Relaxed structures from a DFT study of CH2CH2OH adsorbed on Mo(110) precovered with 2.3 (EtCp) per nm²

They can include metastable forms and reference structures, such as a clean host or a free molecule. Learned potentials proposed many of the starting structures, and made any amorphous part.

A slab (C30H41Mo100O), relaxed in rev-vdW-DF2 with the first 50 atoms held:
172
Lattice="13.6343 0 0 -4.5448 12.8545 0 0 0 25" pbc="T T F"
Mo 0 0 6
Mo 2.727 0 6
Mo 5.454 0 6
Mo 8.181 0 6
Mo 10.907 0 6
Mo -0.909 2.571 6
Mo 1.818 2.571 6
Mo 4.545 2.571 6
Mo 7.272 2.571 6
Mo 9.998 2.571 6
Mo -1.818 5.142 6
Mo 0.909 5.142 6
Mo 3.636 5.142 6
Mo 6.363 5.142 6
Mo 9.089 5.142 6
Mo -2.727 7.713 6
Mo 0 7.713 6
Mo 2.727 7.713 6
Mo 5.454 7.713 6
Mo 8.181 7.713 6
Mo -3.636 10.284 6
Mo -0.909 10.284 6
Mo 1.818 10.284 6
Mo 4.545 10.284 6
Mo 7.272 10.284 6
Mo 0.909 1.286 8.226
Mo 3.636 1.286 8.226
Mo 6.363 1.286 8.226
Mo 9.089 1.286 8.226
Mo 11.816 1.286 8.226
Mo 0 3.856 8.226
Mo 2.727 3.856 8.226
Mo 5.454 3.856 8.226
Mo 8.181 3.856 8.226
Mo 10.907 3.856 8.226
Mo -0.909 6.427 8.226
Mo 1.818 6.427 8.226
Mo 4.545 6.427 8.226
Mo 7.272 6.427 8.226
Mo 9.999 6.427 8.226
Mo -1.818 8.998 8.226
Mo 0.909 8.998 8.226
Mo 3.636 8.998 8.226
Mo 6.363 8.998 8.226
Mo 9.089 8.998 8.226
Mo -2.727 11.569 8.226
Mo 0 11.569 8.226
Mo 2.727 11.569 8.226
Mo 5.454 11.569 8.226
Mo 8.181 11.569 8.226
Mo 8.179 0 10.399
Mo 4.563 2.564 10.442
Mo 9.992 2.558 10.433
Mo -1.797 5.146 10.448
Mo 3.64 5.13 10.432
Mo 8.165 7.719 10.408
Mo 1.791 10.278 10.449
Mo 7.262 10.272 10.429
Mo 9.983 10.28 10.445
Mo 6.37 12.828 10.44
Mo 9.079 12.837 10.444
Mo 5.47 0.003 10.484
Mo -0.908 2.585 10.483
Mo 1.823 2.556 10.451
Mo 7.259 2.569 10.45
Mo 6.366 5.132 10.482
Mo 9.092 5.147 10.494
Mo 0.906 5.162 10.454
Mo -0.019 7.725 10.461
Mo 2.731 7.713 10.472
Mo 5.47 7.712 10.452
Mo 10.892 7.71 10.457
Mo -0.933 10.278 10.475
Mo 4.528 10.279 10.464
Mo -1.798 12.849 10.463
Mo 2.753 3.9 12.484
Mo 3.663 1.331 12.634
Mo 6.33 1.315 12.613
Mo 9.121 1.305 12.555
Mo 0.933 1.379 12.606
Mo 0.027 3.852 12.633
Mo 5.543 3.866 12.641
Mo -0.901 6.462 12.578
Mo 1.764 6.459 12.606
Mo 10.033 6.451 12.557
Mo 6.315 8.932 12.618
Mo 3.615 8.992 12.623
Mo 9.119 9.036 12.595
Mo 0.926 9.069 12.649
Mo 5.515 11.527 12.574
Mo 11.761 1.287 12.672
Mo 8.245 3.784 12.709
Mo 10.96 3.9 12.743
Mo 4.45 6.399 12.689
Mo 7.336 6.447 12.739
Mo -1.894 9.024 12.694
Mo 8.145 11.531 12.664
Mo -2.73 11.64 12.68
Mo 0.012 11.599 12.739
Mo 2.849 11.619 12.67
C 5.706 5.567 14.517
C 5.021 7.814 14.525
C 2.31 10.152 14.521
C 10.198 1.504 14.597
C 8.971 2.377 14.609
C 1.004 2.538 14.595
C 6.542 7.767 14.614
C 0.797 10.226 14.632
C 8.847 10.261 14.602
C 1.663 12.416 14.57
C 11.359 2.414 14.717
C 9.466 3.775 14.72
C 10.058 9.356 14.679
C -2.415 10.28 14.725
C 9.336 11.649 14.724
H 0.434 3.498 14.774
H 2.817 3.748 14.753
C 4.516 6.429 14.795
C 6.943 6.353 14.814
C 2.844 11.533 14.785
C 0.425 11.649 14.829
O 3.297 1.706 14.885
C 10.91 3.784 14.944
H 5.666 4.512 14.882
C -2.867 11.646 14.896
H 6.27 0.602 14.951
H 4.216 2.036 15.035
H 1.673 6.073 15.067
H 4.512 8.609 15.076
H 2.8 9.36 15.099
H 8.72 12.453 15.138
H 10.195 0.584 15.183
H 0.473 1.811 15.241
H 8.118 2.069 15.223
H 12.281 2.08 15.199
C 2.378 2.804 15.173
H 8.861 4.567 15.172
H 7.062 8.503 15.234
H 0.28 9.467 15.233
H -1.486 9.954 15.194
H 7.963 9.989 15.184
H 5.622 11.148 15.165
H 9.312 7.454 15.405
H -2.298 12.453 15.352
H 7.603 6.065 15.64
H -2.587 7.713 15.589
H -0.303 11.97 15.579
H -0.981 4.774 15.728
C 10.066 8.211 15.681
H 11.187 5.736 15.758
H 2.081 7.633 15.834
C 11.569 4.718 15.927
C 2.192 6.544 15.932
H 8.427 0.068 16.011
C 3.651 6.108 15.994
C 3.707 11.835 15.991
C 5.039 11.101 16.11
H 3.696 5.019 16.159
H 2.372 2.933 16.274
H 4.905 10.037 16.353
H 1.642 6.234 16.837
H 4.127 6.556 16.89
H 5.658 11.541 16.907
H 3.104 11.621 16.899
C 9.857 8.663 17.132
H 8.859 9.108 17.273
C 11.321 4.298 17.383
H -3.031 9.419 17.422
H 11.726 3.294 17.58
H 10.242 4.273 17.605
H 9.947 7.812 17.825
H 11.797 5.002 18.083

A slab (C30H41Mo100O), relaxed in rev-vdW-DF2 with the first 50 atoms held:
172
Lattice="13.6343 0 0 -4.5448 12.8545 0 0 0 25" pbc="T T F"
Mo 0 0 6
Mo 2.727 0 6
Mo 5.454 0 6
Mo 8.181 0 6
Mo 10.907 0 6
Mo -0.909 2.571 6
Mo 1.818 2.571 6
Mo 4.545 2.571 6
Mo 7.272 2.571 6
Mo 9.998 2.571 6
Mo -1.818 5.142 6
Mo 0.909 5.142 6
Mo 3.636 5.142 6
Mo 6.363 5.142 6
Mo 9.089 5.142 6
Mo -2.727 7.713 6
Mo 0 7.713 6
Mo 2.727 7.713 6
Mo 5.454 7.713 6
Mo 8.181 7.713 6
Mo -3.636 10.284 6
Mo -0.909 10.284 6
Mo 1.818 10.284 6
Mo 4.545 10.284 6
Mo 7.272 10.284 6
Mo 0.909 1.286 8.226
Mo 3.636 1.286 8.226
Mo 6.363 1.286 8.226
Mo 9.089 1.286 8.226
Mo 11.816 1.286 8.226
Mo 0 3.856 8.226
Mo 2.727 3.856 8.226
Mo 5.454 3.856 8.226
Mo 8.181 3.856 8.226
Mo 10.907 3.856 8.226
Mo -0.909 6.427 8.226
Mo 1.818 6.427 8.226
Mo 4.545 6.427 8.226
Mo 7.272 6.427 8.226
Mo 9.999 6.427 8.226
Mo -1.818 8.998 8.226
Mo 0.909 8.998 8.226
Mo 3.636 8.998 8.226
Mo 6.363 8.998 8.226
Mo 9.089 8.998 8.226
Mo -2.727 11.569 8.226
Mo 0 11.569 8.226
Mo 2.727 11.569 8.226
Mo 5.454 11.569 8.226
Mo 8.181 11.569 8.226
Mo 0.018 0.013 10.445
Mo 8.179 0.004 10.429
Mo 10.014 2.543 10.437
Mo 1.818 2.59 10.445
Mo 12.721 2.572 10.443
Mo -1.809 5.115 10.437
Mo 3.655 5.131 10.44
Mo -2.72 7.698 10.444
Mo 0.005 7.717 10.403
Mo 8.189 7.734 10.424
Mo 1.803 10.267 10.45
Mo 7.261 10.273 10.434
Mo 2.745 0 10.458
Mo 4.552 2.559 10.454
Mo 7.269 2.583 10.458
Mo 9.088 5.131 10.458
Mo 0.907 5.168 10.458
Mo 6.345 5.155 10.48
Mo 2.74 7.706 10.478
Mo 5.461 7.721 10.517
Mo -0.945 10.285 10.454
Mo 4.537 10.285 10.502
Mo 9.973 10.3 10.464
Mo 0.915 12.84 10.453
Mo 6.383 12.823 10.47
Mo 9.153 1.309 12.545
Mo 2.743 3.84 12.534
Mo 9.117 8.946 12.522
Mo 0.905 1.249 12.613
Mo 3.675 1.305 12.608
Mo 6.413 1.362 12.564
Mo 8.264 3.833 12.563
Mo 10.975 3.882 12.646
Mo 1.812 6.382 12.604
Mo 10.011 6.389 12.605
Mo -0.9 6.527 12.63
Mo -1.869 9.021 12.563
Mo 0.916 9.05 12.579
Mo 5.442 11.557 12.556
Mo 11.866 1.238 12.67
Mo 5.452 3.843 12.742
Mo 0.038 3.869 12.738
Mo 7.401 6.41 12.673
Mo 6.306 8.867 12.686
Mo -0.013 11.536 12.677
Mo 8.131 11.488 12.716
Mo -2.757 11.603 12.715
Mo 2.757 11.647 12.724
Mo 4.413 6.34 12.772
Mo 3.583 9.031 12.757
H 6.805 1.599 14.518
C 11.429 5.438 14.498
C 1.005 0.089 14.634
C -0.208 0.981 14.628
C 6.096 2.491 14.599
C 0.151 5.678 14.567
C 6.748 7.518 14.61
C 5.275 7.866 14.636
C 1.904 9.351 14.623
C 0.685 10.239 14.588
C 12.249 0.081 14.691
C 12.064 4.058 14.655
C 5.469 5.503 14.691
C 6.857 6.042 14.741
C -1.112 6.449 14.741
C 3.07 10.268 14.723
C -4.053 11.555 14.735
C 1.184 11.635 14.702
H 3.194 2.336 14.781
C -0.114 4.251 14.842
C 4.515 6.606 14.914
C 2.626 11.64 14.931
C 8.135 11.565 14.934
O 3.793 1.568 14.978
H 10.49 5.632 15.047
H 1.084 6.122 14.957
H -2.34 9.013 15.047
H 11.293 0.414 15.117
H 6.785 3.198 15.099
H 0.549 12.415 15.13
H 1.862 0.384 15.247
H 5.234 4.588 15.231
H 7.461 8.113 15.182
H -0.179 9.942 15.188
H -3.466 10.758 15.201
H -0.192 1.862 15.271
H 11.566 3.286 15.252
H 1.843 8.485 15.283
H 4.997 8.696 15.291
H 3.974 9.994 15.267
H 7.591 5.615 15.435
H 2.718 4.638 15.55
C 5.011 2.102 15.591
H 0.461 3.701 15.591
H 6.399 10.503 15.64
H 7.695 0.701 15.825
H 4.449 12.377 15.751
C -1.195 7.383 15.927
H 10.292 7.822 15.893
C -2.373 8.346 15.935
H 7.946 9.702 15.949
C 7.447 10.683 15.941
C 3.366 12.483 15.944
H 2.756 7.26 15.979
H -0.253 7.954 15.983
C 3.589 6.557 16.114
H 4.721 2.95 16.227
H 5.344 1.296 16.267
C 3.034 5.177 16.463
H -1.229 6.765 16.849
H -2.364 8.983 16.834
H 3.783 4.565 16.984
H 4.151 6.941 16.991
H 2.161 5.259 17.128
C 7.49 11.276 17.357
C 3.049 12.054 17.385
H 6.957 12.238 17.402
H 3.313 10.997 17.549
H 1.976 12.166 17.604
H 8.529 11.453 17.675
H 7.021 10.593 18.082
H 3.61 12.662 18.111

A slab (C30H41Mo100O), relaxed in rev-vdW-DF2 with the first 50 atoms held:
172
Lattice="13.6343 0 0 -4.5448 12.8545 0 0 0 25" pbc="T T F"
Mo 0 0 6
Mo 2.727 0 6
Mo 5.454 0 6
Mo 8.181 0 6
Mo 10.907 0 6
Mo -0.909 2.571 6
Mo 1.818 2.571 6
Mo 4.545 2.571 6
Mo 7.272 2.571 6
Mo 9.998 2.571 6
Mo -1.818 5.142 6
Mo 0.909 5.142 6
Mo 3.636 5.142 6
Mo 6.363 5.142 6
Mo 9.089 5.142 6
Mo -2.727 7.713 6
Mo 0 7.713 6
Mo 2.727 7.713 6
Mo 5.454 7.713 6
Mo 8.181 7.713 6
Mo -3.636 10.284 6
Mo -0.909 10.284 6
Mo 1.818 10.284 6
Mo 4.545 10.284 6
Mo 7.272 10.284 6
Mo 0.909 1.286 8.226
Mo 3.636 1.286 8.226
Mo 6.363 1.286 8.226
Mo 9.089 1.286 8.226
Mo 11.816 1.286 8.226
Mo 0 3.856 8.226
Mo 2.727 3.856 8.226
Mo 5.454 3.856 8.226
Mo 8.181 3.856 8.226
Mo 10.907 3.856 8.226
Mo -0.909 6.427 8.226
Mo 1.818 6.427 8.226
Mo 4.545 6.427 8.226
Mo 7.272 6.427 8.226
Mo 9.999 6.427 8.226
Mo -1.818 8.998 8.226
Mo 0.909 8.998 8.226
Mo 3.636 8.998 8.226
Mo 6.363 8.998 8.226
Mo 9.089 8.998 8.226
Mo -2.727 11.569 8.226
Mo 0 11.569 8.226
Mo 2.727 11.569 8.226
Mo 5.454 11.569 8.226
Mo 8.181 11.569 8.226
Mo 2.748 0.018 10.449
Mo 10.915 0.005 10.412
Mo -0.897 2.548 10.447
Mo 1.808 2.571 10.441
Mo 7.264 2.583 10.422
Mo 0.914 5.118 10.442
Mo 6.368 5.131 10.439
Mo 2.731 7.709 10.403
Mo -3.636 10.288 10.416
Mo 4.526 10.27 10.44
Mo 4.541 2.585 10.459
Mo 9.995 2.592 10.458
Mo -1.817 5.136 10.472
Mo 3.645 5.151 10.477
Mo 9.086 5.166 10.465
Mo 0.007 7.693 10.457
Mo 5.452 7.691 10.452
Mo 8.157 7.715 10.464
Mo 10.9 7.712 10.465
Mo -0.931 10.288 10.459
Mo 1.787 10.288 10.459
Mo 7.261 10.295 10.473
Mo -4.527 12.834 10.469
Mo 0.922 12.851 10.462
Mo 3.635 12.853 10.475
Mo 9.163 1.288 12.538
Mo 8.158 11.562 12.545
Mo 3.607 1.242 12.603
Mo 11.84 1.32 12.551
Mo 0.054 3.882 12.644
Mo 10.935 3.859 12.595
Mo -0.928 6.408 12.631
Mo 4.583 6.406 12.59
Mo 7.311 6.506 12.64
Mo -1.807 8.941 12.552
Mo 0.858 9.021 12.573
Mo 3.626 9.046 12.578
Mo 9.041 8.974 12.557
Mo 0.946 1.231 12.671
Mo 6.399 1.311 12.675
Mo 2.751 3.865 12.726
Mo 5.494 3.855 12.667
Mo 8.186 3.852 12.7
Mo 10.043 6.37 12.652
Mo 1.817 6.52 12.652
Mo 6.252 9.007 12.695
Mo -2.766 11.49 12.703
Mo 2.729 11.531 12.707
Mo -0.024 11.59 12.705
Mo 5.484 11.623 12.714
C 8.705 7.324 14.388
C 8.081 2.015 14.53
C 0.563 5.462 14.497
H 9.002 8.44 14.483
C 3.691 0.097 14.627
C 2.446 0.944 14.624
C 1.163 4.066 14.638
C 2.918 5.65 14.575
H 9.705 6.817 14.648
C 4.725 9.24 14.622
C 3.522 10.153 14.619
C 1.303 0.003 14.702
C 5.908 10.13 14.72
C -1.317 11.544 14.705
C 4.053 11.539 14.727
H 8.962 1.406 14.82
C 6.721 1.506 14.798
C 5.884 2.701 14.755
C 8.167 3.467 14.827
C 6.751 3.892 14.764
C 2.625 4.223 14.829
C 1.674 6.444 14.763
C -2.759 11.498 14.913
C 5.498 11.511 14.93
H -0.385 5.676 15.023
H 3.869 6.064 14.964
H 0.339 0.301 15.131
H 0.547 9.064 15.058
H -0.699 10.758 15.149
H 4.89 2.711 15.204
H 0.649 3.303 15.232
H 6.4 4.818 15.219
H 4.686 8.337 15.241
H 6.857 9.802 15.16
H 2.669 9.875 15.243
H 3.465 12.324 15.203
H 4.513 0.415 15.273
H 2.438 1.827 15.267
H 6.506 0.672 15.472
H 10.643 0.624 15.609
H 10.146 3.432 15.591
H 3.17 3.666 15.598
H 6.949 7.714 15.61
H 9.148 10.463 15.637
C 7.89 7.141 15.675
H -2.982 9.527 15.7
H 7.349 12.249 15.682
H 9.384 4.997 15.788
H 7.629 6.089 15.825
C 9.185 3.918 15.852
C 1.602 7.38 15.946
H -0.527 7.899 15.855
C 0.459 8.385 15.933
C -3.406 10.533 15.87
C 6.271 12.418 15.857
H 2.564 7.914 16.022
H 8.885 8.43 16.788
H 0.466 9.01 16.841
H 1.528 6.763 16.866
O 8.618 7.497 16.866
C 8.788 3.545 17.287
C -3.208 10.95 17.335
C 5.937 12.161 17.334
H 8.63 2.459 17.384
H -3.655 11.937 17.526
H 4.874 12.364 17.536
H 7.853 4.048 17.581
H -2.137 11.011 17.581
H 6.137 11.114 17.607
H 9.568 3.845 18.002
H 9.963 10.229 18.027
H 6.536 12.808 17.992

A slab (C30H41Mo100O), relaxed in rev-vdW-DF2 with the first 50 atoms held:
172
Lattice="13.6343 0 0 -4.5448 12.8545 0 0 0 25" pbc="T T F"
Mo 0 0 6
Mo 2.727 0 6
Mo 5.454 0 6
Mo 8.181 0 6
Mo 10.907 0 6
Mo -0.909 2.571 6
Mo 1.818 2.571 6
Mo 4.545 2.571 6
Mo 7.272 2.571 6
Mo 9.998 2.571 6
Mo -1.818 5.142 6
Mo 0.909 5.142 6
Mo 3.636 5.142 6
Mo 6.363 5.142 6
Mo 9.089 5.142 6
Mo -2.727 7.713 6
Mo 0 7.713 6
Mo 2.727 7.713 6
Mo 5.454 7.713 6
Mo 8.181 7.713 6
Mo -3.636 10.284 6
Mo -0.909 10.284 6
Mo 1.818 10.284 6
Mo 4.545 10.284 6
Mo 7.272 10.284 6
Mo 0.909 1.286 8.226
Mo 3.636 1.286 8.226
Mo 6.363 1.286 8.226
Mo 9.089 1.286 8.226
Mo 11.816 1.286 8.226
Mo 0 3.856 8.226
Mo 2.727 3.856 8.226
Mo 5.454 3.856 8.226
Mo 8.181 3.856 8.226
Mo 10.907 3.856 8.226
Mo -0.909 6.427 8.226
Mo 1.818 6.427 8.226
Mo 4.545 6.427 8.226
Mo 7.272 6.427 8.226
Mo 9.999 6.427 8.226
Mo -1.818 8.998 8.226
Mo 0.909 8.998 8.226
Mo 3.636 8.998 8.226
Mo 6.363 8.998 8.226
Mo 9.089 8.998 8.226
Mo -2.727 11.569 8.226
Mo 0 11.569 8.226
Mo 2.727 11.569 8.226
Mo 5.454 11.569 8.226
Mo 8.181 11.569 8.226
Mo 2.72 0.013 10.447
Mo 1.828 2.559 10.448
Mo 4.563 2.565 10.432
Mo 10.027 2.572 10.443
Mo -1.812 5.137 10.421
Mo 0.881 5.15 10.433
Mo 3.621 5.144 10.44
Mo 6.354 5.136 10.45
Mo -2.719 7.692 10.449
Mo 8.177 7.712 10.404
Mo 1.825 10.284 10.444
Mo 9.986 10.267 10.434
Mo 3.635 12.832 10.444
Mo 5.439 0.01 10.46
Mo -0.894 2.581 10.456
Mo 7.293 2.568 10.469
Mo 9.091 5.138 10.467
Mo -0.012 7.711 10.473
Mo 2.74 7.724 10.478
Mo 5.468 7.706 10.487
Mo -0.927 10.296 10.498
Mo 4.546 10.277 10.461
Mo 7.244 10.27 10.451
Mo 6.354 12.84 10.474
Mo 9.078 12.837 10.467
Mo 2.752 3.883 12.475
Mo 6.334 1.331 12.601
Mo 0.956 1.364 12.618
Mo 0.029 3.828 12.584
Mo 8.208 3.839 12.627
Mo 10.911 3.818 12.627
Mo 5.543 3.921 12.647
Mo 10.076 6.391 12.571
Mo 3.583 8.995 12.627
Mo 6.299 8.994 12.607
Mo 9.123 8.995 12.552
Mo 5.487 11.547 12.632
Mo 0.009 11.626 12.586
Mo 2.705 11.582 12.551
Mo 3.713 1.336 12.657
Mo 9.014 1.265 12.704
Mo 11.843 1.281 12.726
Mo 1.823 6.413 12.738
Mo -0.881 6.458 12.662
Mo 7.391 6.458 12.674
Mo -1.868 8.997 12.743
Mo 0.893 9.073 12.703
Mo 8.218 11.499 12.67
Mo 4.539 6.382 12.751
Mo -2.703 11.652 12.751
C 10.312 0.467 14.547
C 6.813 5.002 14.542
C 6.173 7.271 14.532
C 1.994 8.049 14.52
C 0.993 2.645 14.563
C 9.601 2.71 14.551
C 11.124 2.682 14.622
C 5.293 5.08 14.645
C 10.16 9.238 14.598
C 8.9 10.059 14.595
C 0.273 6.439 14.682
C -0.367 7.801 14.653
C -2.352 10.217 14.655
C 9.323 11.478 14.693
C 9.115 1.319 14.81
C 11.537 1.27 14.819
O 3.33 1.943 14.844
H 0.338 3.531 14.78
H 2.713 3.968 14.77
C 7.347 6.384 14.787
C 4.928 6.511 14.822
C 1.735 6.612 14.835
C 0.733 8.817 14.826
H 6.221 8.315 14.912
H 2.944 8.484 14.896
C -2.866 11.567 14.925
H 5.733 12.274 14.92
H 4.231 2.286 15.038
H 0.504 1.838 15.142
H 9.085 3.501 15.102
H 7.311 4.208 15.108
H -1.418 9.973 15.15
H 6.321 1.539 15.192
C 2.348 2.982 15.157
H 11.653 3.44 15.216
H -0.209 5.63 15.241
H 10.127 6.026 15.19
H 10.194 8.354 15.239
H 8.046 9.723 15.191
H 8.678 12.229 15.16
H 4.758 4.373 15.292
H -1.25 7.93 15.29
H 1.405 11.576 15.347
H 12.238 0.993 15.613
H 2.307 6.075 15.596
H 4.239 6.838 15.606
H 2.76 10.526 15.807
H 3.542 12.692 15.907
C 8.251 0.924 15.985
C 8.2 6.709 15.993
H 8.371 7.796 15.995
H -1.213 12.426 15.995
H 1.84 0.497 16.115
C 6.907 1.624 16.133
C 9.537 5.987 16.131
C 0.788 9.633 16.109
C 1.737 10.824 16.087
C -2.307 12.328 16.103
H 2.329 3.071 16.261
H 7.018 2.694 16.366
H 9.411 4.924 16.387
H -0.215 9.984 16.398
H 8.84 1.08 16.913
H 6.314 1.165 16.939
H 10.145 6.442 16.928
H 7.594 6.506 16.901
H 1.092 8.941 16.922
H 1.784 11.308 17.076
C -2.654 11.641 17.433
H -2.252 10.617 17.474
H -3.746 11.573 17.567
H -2.242 12.201 18.285
